First-principles data

At the r2SCAN level, the (11-20) face of Zr<sub>4</sub>AuGaN<sub>2</sub> (space group P-6m2, #187) (film thickness 6.5 Å) shows a workfunction of 3.09 eV.
According to MACE-MPA-0+D3(BJ) (machine-learned potential), the (0 1 0) face of Mg<sub>2</sub>Cd<sub>3</sub>S<sub>2</sub>Se<sub>3</sub> (space group Cm, #8) (film thickness 4.2 Å) has a γ<sub>surf</sub> of 0.48 J/m².
According to optB88-vdW, a neutral antimony antisite on the tin site (Sb<sub>Sn</sub>) in Sr<sub>3</sub>Sn<sub>4</sub>Sb (space group I4/mcm, #140) (32-site supercell, all Δμ = 0 relative to the elemental phases) (remark: doubtful: it includes the strain energy of another functional's geometry) has an energy of formation of -0.37 eV.
At the r2SCAN level, a (100) film of Hf5C4N (about 11 Å thick ({310} on the underlying cubic axes), with Si for the outermost C) (remark: doubtful) shows a workfunction of 4.93 eV.
At the HSE06 level, TiTaAlN (space group P-6m2) (remark: doubtful: it includes the strain energy of another functional's geometry) shows a formation enthalpy of -1.02 eV atom⁻¹.
At the HSE06 level, the (1 1 0) face of MnRu<sub>2</sub>As (space group Fm-3m, #225) (film thickness 6.3 Å) shows a workfunction of 4.31 eV.
At the HISS level, the (0 0 1) face of TiNi<sub>4</sub>P<sub>2</sub> (space group P4<sub>2</sub>/mnm, #136) (film thickness 3.5 Å) shows a calculated VBM–CBM gap of 0.00 eV.
According to EAM (force field), Cu4MoTaTi6 (space group I4/mmm) (remark: doubtful: it relaxed to a cell whose proportions differ from the given one's by over 8%) has a K<sub>0</sub> of 127 GPa.
According to LDA, the (0 1 0) face of CsRbO<sub>2</sub>Cl (space group Cm, #8) (film thickness 7.3 Å) (remark: doubtful: the cells may differ in a second way, such as a distortion that only some of them made, so their differences needn't come from the stated change) has a workfunction of 3.78 eV.
At the r2SCAN level, the (1 1 0) face of Sc<sub>2</sub>NbZn (space group P4/mmm, #123) (film thickness 8.7 Å) shows a γ<sub>surf</sub> of 1.31 J/m².
According to r2SCAN+rVV10, a neutral aluminum-site vacancy (V<sub>Al</sub>) (next to 8 Al and 4 Cu) in IrCuAl<sub>6</sub> (space group P4/mmm, #123) (32-site supercell, all Δμ = 0 relative to the elemental phases) has an energy of formation of 0.83 eV.
According to r2SCAN+D3(BJ), an antimony-for-tellurium substitution (Sb<sub>Te</sub>) in Sn<sub>3</sub>S<sub>3</sub>Se<sub>2</sub>Te (space group P1, #1) (substitution level 1/4) has a ΔE<sub>sub</sub> of 0.93 eV.
According to r2SCAN+D3(BJ), the (1 0 0) face of K<sub>2</sub>CdGeSe<sub>4</sub> (space group I-42m, #121) (film thickness 7.9 Å) has a calculated VBM–CBM gap of 2.61 eV.
At the mBEEF level, the (10-10) face of RhPdAs (space group P-62m, #189) (film thickness 5.6 Å) shows a near-Fermi-level density of states (DOS, window half-width ≈ 0.2 eV) of 0.411 states/eV per atom.
According to r2SCAN, a calcium-for-yttrium substitution (Ca<sub>Y</sub>) (18-fold site) in YPd<sub>3</sub>AuB (space group P6/mmm, #191) (substitution level 1/6) has a near-Fermi-level density of states (DOS, window half-width ≈ 0.4 eV) of 0.351 states/eV per atom.
According to MEAM (force field), Ag8Cu (space group P-31m) has a K<sub>0</sub> of 116 GPa.